Simulation summary

When Bi2NiGeO6 in R3 is calculated with r²SCAN+U, the mean electron effective mass is 0.90 m_e.